{"formula": "Ba2Au4SnBi3", "sg": "No. 115", "xc": "r2SCAN+rVV10", "ratio of absorption cross-section to particle volume for a small sphere suspended in water at wavelengths of 400 to 700 nm [μm²/μm³]": 18, "ratio of absorption cross-section to particle volume for a small sphere suspended in water at wavelengths of 700 to 1350 nm [μm²/μm³]": 6.2}